Computed values

compound & space group & case & functional & remark & result \\
\hline
cubic ordered Sn0.125Si0.875 & P-43m & - & GFN1-xTB (tight binding) & - & frequency of the highest optical mode at Γ in the computed cell 445.9 cm^-1; alloy formation energy referenced to the Fd-3m phases of silicon and tin 32.45 meV atom⁻¹ \\
1T-SnS2 & - & - & LDA & - & volume 21.9 A^3/atom \\
orthorhombic Th3Co3SnPb2 & Amm2 & - & r2SCAN & - & density 11.96 g cm⁻³; ⟨dNN⟩ 2.803 Å; a-axis lattice constant 4.046 Å; unit-cell parameter b 13.02 Å; unit-cell edge length c 7.412 Å; avg. distance from Sn to its 12 NNs 3.080 Å \\
orthorhombic InAl2N3 & Cmc21 & neutral Va_Al center (site 1 of 2), calculated in a cell of 24 atoms & PBEsol & doubtful: it relaxed to a cell whose proportions differ from the given one's by over 8% & net spin magnetization integrated over the cell 2.875 μB; highest spin magnetic moment among all atomic sites 0.436 μB \\
(001)-oriented tetragonal In surface & I4/mmm & film thickness 18.0 Å & PBEsol & - & DOS within ~0.2 eV of EF 0.491 states/eV per atom \\
(100)-oriented orthorhombic ZnGeN2 surface & Pna21 & film thickness 13.8 Å & PBE & - & conduction band minimum below the vacuum level 4.46 eV \\
HfZr3O8 & P-4m2 & La substituting for Zr (site 1 of 2), 8.33% La & PW91 & - & highest spin magnetic moment among all atomic sites 0.076 μB \\
SnGeO4 & P21/c & (010) surface, 9.4 Å film & PBE & - & E_surf 0.87 J m-2 \\
trigonal ScGe2SbTe5 & P3m1 & Ti_Sc center, 1 out of 4 & PBE0 & - & computed HOMO-LUMO gap 0.000 eV; net spin magnetization integrated over the cell 1 μB; highest spin magnetic moment among all atomic sites 0.950 μB \\
trigonal CoCuAl3 & P3m1 & - & PBEsol & - & DOS within ~0.2 eV of EF 0.275 states/eV per atom; G_Hill 86.03 GPa; VRH Young's modulus 211.6 GPa; single-crystal elastic constant C11 239.4 GPa; single-crystal elastic constant C12 81.82 GPa; single-crystal elastic constant C13 61.60 GPa \\
InAl3O6 & R3 & neutral In interstitial, 40-atom cell & PBE & - & maximum change in position of a host atom 0.480 Å \\
triclinic AuGaGeTeSe3 & P1 & - & MACE-MPA-0 (machine-learned potential) & - & ΔEf -0.29 eV per atom \\